Computed values

compound	symmetry	functional	real part ε1 of the complex permittivity for 633 nm light	imaginary dielectric function ε2(633 nm)
TaCr2B6	P6/mmm	DFT-r2SCAN	-4.8	17
tetragonal YbAg2	I4/mmm	DFT-r2SCAN	-9.9	9.9
Y3RhAg	C2/m	DFT-r2SCAN	-3.4	14
Y2Ir3ZnGa4	P-4m2	DFT-r2SCAN	-6.8	15
Ti9GaAl2	P4/mmm	DFT-r2SCAN	-0.45	24
orthorhombic Sr2RhPdZn	Imm2	DFT-r2SCAN	-2.1	12
trigonal Th2AsI2	P-3m1	r²SCAN+rVV10	2.0	8.7
trigonal Au6In2Sb	P-3m1	DFT-r2SCAN	-16	17